{"formula": "ZrSiO4", "sg": "I41/amd", "case": "La on Zr's site next to a vacancy of O, charge +1", "xc": "DFT-r2SCAN", "remark": "such values missed their lab check; the frozen core may make Si's shifts 10 to 20% too large", "Si 2p binding energy shift relative to defect-free bulk in the initial-state approximation (single atom 3.1 Å from the defect centre) [eV]": 0.07, "Si 2p binding energy shift relative to defect-free bulk in the initial-state approximation (single atom 3.4 Å from the defect centre) [eV]": 0.71, "Si 2p binding energy shift relative to defect-free bulk in the initial-state approximation (single atom 6.2 Å from the defect centre) [eV]": 0.56}
{"formula": "silicon (Si)", "case": "Au_{Si}–Te_{Si} complex, defect charge of -1", "xc": "DFT-r2SCAN", "remark": "such values missed their lab check; one k-point can split like atoms by about 0.3 eV; the frozen core may make Si's shifts 10 to 20% too large", "average initial-state Si 2p core-level shift (CLS, binding-energy scale) from pristine bulk for 2 atoms in the shell 2.9 Å from the defect center, lower in value of the shell's 2 environments [eV]": -1.00, "initial-state chemical shift of the silicon 2p binding energy, referenced to the perfect lattice, for the atom with the higher value of 2 distinct kinds lying 2.9 Å from the centre of the defect [eV]": -0.95, "initial-state EB(defective) − EB(pristine) for Si 2p, averaged over 3 atoms 3.3 Å from the defect center [eV]": 0.39, "initial-state EB(defective) − EB(pristine) for Si 2p, averaged over 2 atoms 4.0 Å from the defect center [eV]": -0.44, "initial-state EB(defective) − EB(pristine) for Si 2p, averaged over 3 atoms 4.1 Å from the defect center [eV]": -0.10, "initial-state EB(defective) − EB(pristine) for Si 2p, averaged over 3 atoms 4.7 Å from the defect center [eV]": -0.50}
{"formula": "4H-SiC", "sg": "P63mc", "case": "B on C's site next to Si on C's site, 4H polytype, charge +1, on the C site with 4 Si at 1.89 Å", "xc": "DFT-r2SCAN", "remark": "such values missed their lab check; the frozen core may make Si's shifts 10 to 20% too large", "Si 2p binding energy shift relative to defect-free bulk in the initial-state approximation (single atom 3.3 Å from the defect centre) [eV]": 0.69, "Si 2p binding energy shift relative to defect-free bulk in the initial-state approximation (single atom 3.4 Å from the defect centre) [eV]": 0.39, "Si 2p binding energy shift relative to defect-free bulk in the initial-state approximation (single atom 3.6 Å from the defect centre) [eV]": 0.58}